DFT results

rhombohedral V5Al2C3 (R-3m), shear strain of +3% between the [1-100] and [11-20] directions by SevenNet-l3i5 (machine-learned potential) => strain energy Es 2.178 meV/atom, τ 2.031 GPa
1T-platinum disulfide, shear strain of +2.25% between the [1-100] and [0001] directions by vdW-DF-cx (remark: doubtful: it relaxed to a cell whose proportions differ from the given one's by over 8%) => strain energy Es 1.347 meV/atom, τ 1.109 GPa
TiAg6Al5 (Cmmm), +1.5% biaxial strain in the (001) plane by EAM (force field) => strain energy Es 1.899 meV/atom, average in-plane stress (σxx + σyy)/2 (tensile > 0) 1.145 GPa
monoclinic MnNi10 (C2/m), +1.2% axial strain in the [010] direction by SevenNet-0 (machine-learned potential) => strain energy Es 0.664 meV/atom, uniaxial stress (+ tensile, − compressive) 1.664 GPa
Mg3Pb4S3Se4 (R3m), +2.25% shear strain between [11-20] and [0001] by PBEsol => strain energy Es 1.623 meV/atom, τ 0.978 GPa
tetragonal BaSr2Ti3O9 (P4/mmm), under biaxial strain of -0.5% in the (100) plane by PBEsol => strain energy Es 0.830 meV/atom, average in-plane stress (σxx + σyy)/2 (tensile > 0) -1.930 GPa
CoPt7 (Fm-3m), -2% biaxial strain in the (001) plane by HISS (remark: doubtful) => strain energy Es 12.65 meV/atom, average in-plane stress (σxx + σyy)/2 (tensile > 0) -6.779 GPa
InAlWO6 (P-31c), -2.4% biaxial strain in the (11-20) plane by PBEsol => strain energy Es 12.91 meV/atom, average in-plane stress (σxx + σyy)/2 (tensile > 0) -7.690 GPa
monoclinic Ge6Se5Te (C2/m), -0.5% axial strain in the [010] direction by BEEF-vdW => strain energy Es 0.151 meV/atom, uniaxial stress (+ tensile, − compressive) -0.355 GPa
trigonal SnGe4Si7 (P3m1), under biaxial strain of +3% in the (0001) plane by GFN1-xTB (tight binding) => strain energy Es 18.76 meV/atom, average in-plane stress (σxx + σyy)/2 (tensile > 0) 4.011 GPa
trigonal MgAl2GeO6 (P-3m1), under biaxial strain of -1.6% in the (0001) plane by LDA => strain energy Es 7.066 meV/atom, average in-plane stress (σxx + σyy)/2 (tensile > 0) -7.031 GPa
tetragonal Sn4Ta4TeSe3 (I4mm), under biaxial strain of -2% in the (001) plane by HSE06+D3(BJ) (remark: doubtful) => strain energy Es 4.816 meV/atom
trigonal Ga3B3As4Bi2 (P3m1), +3% axial strain in the [11-20] direction by PBEsol => strain energy Es 6.716 meV/atom, uniaxial stress (+ tensile, − compressive) 3.546 GPa
rhombohedral ordered GaTe0.5S0.5 (R3m), uniaxial strain ∥ [1-100]: -3%, transverse dimensions constant by PBEsol+D3 => strain energy Es 6.041 meV/atom, uniaxial stress (+ tensile, − compressive) -2.656 GPa
Ti2V2CN3 (Cmmm), +3.6% uniaxial strain along [001] by GFN1-xTB (tight binding) => strain energy Es 7.953 meV/atom, uniaxial stress (+ tensile, − compressive) 9.024 GPa
tetragonal MnFe2Pt2Ni5 (P4/mmm), -0.5% axial strain in the [100] direction by CHGNet 0.3.0 (machine-learned potential) => strain energy Es 0.079 meV/atom, uniaxial stress (+ tensile, − compressive) -0.435 GPa
monoclinic Na5NpO6 (C2/m), under biaxial strain of +2.25% in the (100) plane by PBEsol+D3(BJ)+SOC => strain energy Es 4.951 meV/atom, average in-plane stress (σxx + σyy)/2 (tensile > 0) 2.783 GPa
CrSi2 (Fddd), +1.12% shear strain between [010] and [100] by PBEsol => strain energy Es 0.788 meV/atom, τ 1.952 GPa
monoclinic AlGaTeSSe (Pc), shear strain of +2.25% between the [100] and [010] directions by PET-OMat-S+D3(BJ) (machine-learned potential) => strain energy Es 1.031 meV/atom, τ 0.538 GPa
Cs2Hg2Te3 (C2/m), +4.5% shear strain between [100] and [010] by r²SCAN => strain energy Es 2.699 meV/atom, τ 0.438 GPa
Y2ScAlO6 (R-3), +1.6% uniaxial strain along [0001], other dimensions held by PBEsol => strain energy Es 1.857 meV/atom, uniaxial stress (+ tensile, − compressive) 3.673 GPa
cubic perovskite SrNbO3 (Pm-3m), under biaxial strain of +2% in the (001) plane by r²SCAN (remark: doubtful) => strain energy Es 11.21 meV/atom
MnPt3Ni4 (P4/mmm), -1% biaxial strain in the (001) plane by PET-OMat-S (machine-learned potential) (remark: not the ground state) => strain energy Es 1.845 meV/atom, average in-plane stress (σxx + σyy)/2 (tensile > 0) -2.343 GPa
monoclinic Cu2ZnGeS2Te2 (C2), under biaxial strain of -1.2% in the (001) plane by r²SCAN => strain energy Es 2.173 meV/atom, average in-plane stress (σxx + σyy)/2 (tensile > 0) -1.310 GPa